First-principles data

Ge(111) with a single hydrogen atom chemisorbed on each first-layer germanium atom, etch step (*Ge)3GeF + HF(g) + HF(g) → (*Ge)2GeF2 + *GeH + HF(g) (HF breaking the Ge-Ge back bond, with a second HF as the proton's relay), 1.25 nm² supercell
functional: RPBE//r2SCAN+rVV10
remark: r2SCAN+rVV10 missed its lab check on barriers
E_act (adsorbed reactants → TS): 2.42 eV
E(TS) − E(separated reactants): 2.01 eV
reverse activation energy relative to the adsorbed products: 1.40 eV

otherwise adsorbate-free Ge(001)-(2×1), reaction H* + H* → H2(g) (recombinative desorption) at neighbouring atoms of two dimers in one row (Ge-H and Si-H), surface cell area 2.56 nm²
functional: r2SCAN+rVV10
remark: this method missed its lab check on barriers
activation barrier: 1.80 eV
reverse activation energy from the adsorbed products: 0.37 eV